First-principles data

CrN3NbZr (I4mm) by PBEsol => theoretical band gap 0.0 eV